First-principles data

| crystal | symmetry | theory | remark | result | observed |
|---|---|---|---|---|---|
| AlGaSi2O6 | P31m, No. 157 | MACE-MPA-0+D3(BJ) (machine-learned potential) | - | isotropic shear modulus μ (Hill approximation) 74.34 GPa; polycrystalline Young's modulus (Hill) 192.0 GPa; highest zone-center phonon frequency of the computed cell 781.2 1/cm; E_mix (ref. GaSiO3 and AlSiO3, both P-31m) -24.36 meV atom⁻¹; VRH Poisson's ratio 0.291; polycrystalline P-wave velocity 8.351 km s⁻¹ | - |
| Rh3CoGa2 | P-3m1 | PET-OMat-S (machine-learned potential) | - | isotropic shear modulus μ (Hill approximation) 65.62 GPa; polycrystalline Young's modulus (Hill) 175.9 GPa; elastic constant C11 291.6 GPa; elastic constant C12 142.8 GPa; elastic constant C13 121.4 GPa; elastic constant C33 299.8 GPa | - |
| BaAg2HfSe3S | P1, No. 1 | PET-OMat-S+D3(BJ) (machine-learned potential) | - | isotropic shear modulus μ (Hill approximation) 12.21 GPa; polycrystalline Young's modulus (Hill) 32.91 GPa; highest zone-center phonon frequency of the computed cell 351.4 1/cm; E_mix (ref. BaAg2HfSe4 and BaAg2HfS4, both I222) 2.227 meV atom⁻¹; VRH Poisson's ratio 0.348; polycrystalline P-wave velocity 2.904 km s⁻¹ | - |
| Pb2AlNbO6 | I4/m | SevenNet-l3i5 (machine-learned potential) | - | isotropic shear modulus μ (Hill approximation) 78.25 GPa; polycrystalline Young's modulus (Hill) 203.4 GPa; VRH Poisson's ratio 0.299; polycrystalline P-wave velocity 5.718 km s⁻¹; polycrystalline transverse sound velocity 3.059 km s⁻¹; Debye temperature (elastic) 438.1 K | - |
| Sc2Au4ZnGa | P4/mmm, No. 123 | MACE-MPA-0 (machine-learned potential) | - | isotropic shear modulus μ (Hill approximation) 17.90 GPa; polycrystalline Young's modulus (Hill) 50.59 GPa; elastic constant C11 131.3 GPa; elastic constant C12 70.22 GPa; elastic constant C13 90.80 GPa; elastic constant C33 105.8 GPa | - |
| InAl3P2Sb2 | R3m, No. 160 | PET-OMat-S (machine-learned potential) | - | isotropic shear modulus μ (Hill approximation) 30.93 GPa; polycrystalline Young's modulus (Hill) 78.35 GPa; elastic constant C11 101.0 GPa; elastic constant C12 34.95 GPa; elastic constant C13 29.11 GPa; elastic constant C33 115.9 GPa | - |
| RuPdNi2Si8 | P4/mmm, No. 123 | DFT-PBEsol | - | isotropic shear modulus μ (Hill approximation) 44.14 GPa; polycrystalline Young's modulus (Hill) 121.6 GPa; elastic constant C11 194.1 GPa; elastic constant C12 144.8 GPa; elastic constant C13 151.2 GPa; elastic constant C33 208.6 GPa | - |
| YZrAu2Ge2 | P3m1 | MACE-MPA-0 (machine-learned potential) | - | isotropic shear modulus μ (Hill approximation) 39.63 GPa; polycrystalline Young's modulus (Hill) 104.2 GPa; elastic constant C11 158.0 GPa; elastic constant C12 81.17 GPa; elastic constant C13 75.61 GPa; elastic constant C33 95.70 GPa | - |
| NaSrAs | F-43m, No. 216 | DFT-PBEsol | - | isotropic shear modulus μ (Hill approximation) 17.59 GPa; polycrystalline Young's modulus (Hill) 44.46 GPa; elastic constant C11 61.19 GPa; elastic constant C12 16.46 GPa; elastic constant C44 14.97 GPa | - |
| In2AlNSb2 | I-4m2 | hybrid DFT (HSE06) | doubtful: the cell is unstable against strain in DFT | isotropic shear modulus μ (Hill approximation) 28.83 GPa; polycrystalline Young's modulus (Hill) 75.51 GPa; elastic constant C11 113.8 GPa; elastic constant C12 37.89 GPa; elastic constant C13 51.20 GPa; elastic constant C33 87.15 GPa | - |
| Al3As3Si3SeS2 | P31m, No. 157 | PET-OMat-S+D3(BJ) (machine-learned potential) | - | isotropic shear modulus μ (Hill approximation) 24.84 GPa; polycrystalline Young's modulus (Hill) 60.86 GPa; highest zone-center phonon frequency of the computed cell 501.0 1/cm; E_mix (ref. AlAsSiS and AlAsSiSe, both P3m1) -1.781 meV atom⁻¹; VRH Poisson's ratio 0.225 | - |
| MnNiSi4 | P4/mmm | MACE-MPA-0 (machine-learned potential) | - | isotropic shear modulus μ (Hill approximation) 78.14 GPa; polycrystalline Young's modulus (Hill) 201.8 GPa; elastic constant C11 222.0 GPa; elastic constant C12 115.7 GPa; elastic constant C13 119.6 GPa; elastic constant C33 314.0 GPa | - |
| Pd5SiAs | P4/mmm, No. 123 | MACE-MPA-0 (machine-learned potential) | - | isotropic shear modulus μ (Hill approximation) 55.77 GPa; polycrystalline Young's modulus (Hill) 149.8 GPa; elastic constant C11 205.4 GPa; elastic constant C12 124.8 GPa; elastic constant C13 139.8 GPa; elastic constant C33 221.4 GPa | - |
| Zr3Te2Se | R32, No. 155 | HISS | - | isotropic shear modulus μ (Hill approximation) 71.41 GPa; polycrystalline Young's modulus (Hill) 177.8 GPa; highest zone-center phonon frequency of the computed cell 244.9 1/cm; E_mix (ref. ZrTe and ZrSe, both P-6m2) 47.15 meV atom⁻¹; VRH Poisson's ratio 0.245; polycrystalline P-wave velocity 5.301 km s⁻¹ | - |
| InGa3Sb4 | Amm2, No. 38 | PET-OMAD-S+D3(BJ) (machine-learned potential) | - | isotropic shear modulus μ (Hill approximation) 24.30 GPa; polycrystalline Young's modulus (Hill) 62.61 GPa; VRH Poisson's ratio 0.288; empirically predicted hardness HV 3.670 GPa; polycrystalline P-wave velocity 3.747 km s⁻¹; polycrystalline transverse sound velocity 2.044 km s⁻¹ | - |
| TiPt2S5Se | P3m1, No. 156 | rVV10 | - | isotropic shear modulus μ (Hill approximation) 29.27 GPa; polycrystalline Young's modulus (Hill) 72.73 GPa; elastic constant C11 157.8 GPa; elastic constant C12 47.23 GPa; elastic constant C13 24.76 GPa; elastic constant C33 34.83 GPa | - |
| TaNb2Mo | Immm, No. 71 | PET-MAD-S 1.6 (machine-learned potential) | - | isotropic shear modulus μ (Hill approximation) 52.38 GPa; polycrystalline Young's modulus (Hill) 139.8 GPa; VRH Poisson's ratio 0.334; polycrystalline P-wave velocity 4.388 km s⁻¹; polycrystalline transverse sound velocity 2.190 km s⁻¹; Debye temperature (elastic) 281.3 K | - |
| Ag2Ni2AsP | P4mm, No. 99 | PET-OMat-S (machine-learned potential) | - | isotropic shear modulus μ (Hill approximation) 9.31 GPa; polycrystalline Young's modulus (Hill) 27.04 GPa; elastic constant C11 123.2 GPa; elastic constant C12 61.08 GPa; elastic constant C13 86.05 GPa; elastic constant C33 141.2 GPa | - |
| CdHg2Zn3Te6 | P3m1, No. 156 | PET-MAD-S 1.6+D3(BJ) (machine-learned potential) | - | isotropic shear modulus μ (Hill approximation) 17.86 GPa; polycrystalline Young's modulus (Hill) 47.26 GPa; elastic constant C11 70.41 GPa; elastic constant C12 30.95 GPa; elastic constant C13 28.41 GPa; elastic constant C33 85.22 GPa | - |
| Fr2NaTlF6 | Fm-3m, No. 225 | PET-MAD-S 1.6 (machine-learned potential) | - | isotropic shear modulus μ (Hill approximation) 21.93 GPa; polycrystalline Young's modulus (Hill) 56.81 GPa; elastic constant C11 71.88 GPa; elastic constant C12 33.39 GPa; elastic constant C44 23.93 GPa; VRH Poisson's ratio 0.295 | - |
| ErCu4Zn | F-43m, No. 216 | PET-OMat-S (machine-learned potential) | - | isotropic shear modulus μ (Hill approximation) 45.46 GPa; polycrystalline Young's modulus (Hill) 118.7 GPa; elastic constant C11 153.8 GPa; elastic constant C12 75.49 GPa; elastic constant C44 50.21 GPa; VRH Poisson's ratio 0.305 | - |
| LuWO4 | Cmmm | MACE-MPA-0 (machine-learned potential) | - | isotropic shear modulus μ (Hill approximation) 76.77 GPa; polycrystalline Young's modulus (Hill) 202.0 GPa; VRH Poisson's ratio 0.316; polycrystalline P-wave velocity 5.638 km s⁻¹; polycrystalline transverse sound velocity 2.927 km s⁻¹; Debye temperature (elastic) 414.1 K | - |
| Y2ScAlN4 | R3m, No. 160 | PET-OMAD-S (machine-learned potential) | - | isotropic shear modulus μ (Hill approximation) 114.7 GPa; polycrystalline Young's modulus (Hill) 285.3 GPa; elastic constant C11 340.9 GPa; elastic constant C12 124.5 GPa; elastic constant C13 87.37 GPa; elastic constant C33 391.2 GPa | - |
| BeHg7SSe7 | P3m1, No. 156 | PET-MAD-S 1.6+D3(BJ) (machine-learned potential) | - | isotropic shear modulus μ (Hill approximation) 12.82 GPa; polycrystalline Young's modulus (Hill) 35.50 GPa; elastic constant C11 61.87 GPa; elastic constant C12 44.21 GPa; elastic constant C13 38.94 GPa; elastic constant C33 101.5 GPa | - |
| V2Rh3Ir3 | P-6m2 | PET-MAD-S 1.6 (machine-learned potential) | - | isotropic shear modulus μ (Hill approximation) 155.7 GPa; polycrystalline Young's modulus (Hill) 390.0 GPa; elastic constant C11 485.4 GPa; elastic constant C12 139.5 GPa; elastic constant C13 146.4 GPa; elastic constant C33 530.4 GPa | - |
| RhCu2Al | P4/mmm, No. 123 | MACE-MPA-0 (machine-learned potential) | - | isotropic shear modulus μ (Hill approximation) 56.34 GPa; polycrystalline Young's modulus (Hill) 152.4 GPa; elastic constant C11 205.9 GPa; elastic constant C12 186.0 GPa; elastic constant C13 131.2 GPa; elastic constant C33 243.4 GPa | - |
| CaPdO3 | R-3 | DFT-PBEsol | - | isotropic shear modulus μ (Hill approximation) 48.85 GPa; polycrystalline Young's modulus (Hill) 131.5 GPa; elastic constant C11 214.2 GPa; elastic constant C12 138.7 GPa; elastic constant C13 102.8 GPa | - |
| NaCl-type RbH | - | PET-OMAD-S (machine-learned potential) | - | isotropic shear modulus μ (Hill approximation) 9.05 GPa; polycrystalline Young's modulus (Hill) 22.69 GPa; elastic constant C11 30.85 GPa; elastic constant C12 7.51 GPa; elastic constant C44 7.63 GPa; highest zone-center phonon frequency of the computed cell 697.1 1/cm | - |
| CsCl-type CsBr | Pm-3m | DFT (LDA) | - | isotropic shear modulus μ (Hill approximation) 12.28 GPa; polycrystalline Young's modulus (Hill) 30.89 GPa; elastic constant C11 36.89 GPa; elastic constant C12 13.41 GPa; elastic constant C44 12.66 GPa | shear modulus = 8.8 GPa (cubic, polycrystal, 293 K), Young's modulus = 22.3 GPa (polycrystal, 300 K, Hill average computed from single-crystal elastic constants), C11 = 30.63 GPa (CsCl type, single crystal, 298 K, adiabatic), C12 = 8.4 GPa (CsCl structure, single crystal, 298 K, adiabatic, ultrasonic), C44 = 7.6 GPa (CsCl type, single crystal, 286 K) |
| In3Ga3PAs5 | Pmm2 | DFT-PBEsol | - | isotropic shear modulus μ (Hill approximation) 33.83 GPa; polycrystalline Young's modulus (Hill) 86.10 GPa; VRH Poisson's ratio 0.272; empirically predicted hardness HV 5.109 GPa; polycrystalline P-wave velocity 4.502 km s⁻¹; polycrystalline transverse sound velocity 2.518 km s⁻¹ | - |
| MgY2Cd | P4mm, No. 99 | PET-OMat-S (machine-learned potential) | - | isotropic shear modulus μ (Hill approximation) 21.76 GPa; polycrystalline Young's modulus (Hill) 55.30 GPa; elastic constant C11 58.26 GPa; elastic constant C12 23.69 GPa; elastic constant C13 35.41 GPa; elastic constant C33 58.91 GPa | - |
| Cs2TiCl4Br2 | C2/m | PET-OMAD-S (machine-learned potential) | - | isotropic shear modulus μ (Hill approximation) 5.43 GPa; polycrystalline Young's modulus (Hill) 14.06 GPa; VRH Poisson's ratio 0.294; polycrystalline P-wave velocity 2.231 km s⁻¹; polycrystalline transverse sound velocity 1.206 km s⁻¹; Debye temperature (elastic) 128.4 K | - |